| Crystal | Space group | System | Method | Result |
|---|---|---|---|---|
| Sc2Zr2SeS5 | #6 | - | DFT-LDA | density of states within about 0.4 eV of the Fermi energy 0.299 states/eV per atom |
| Rb2AgCoCl6 | #164 | (10-10) face, 17.8 Å film | WC | surface energy per unit area 0.15 J m-2 |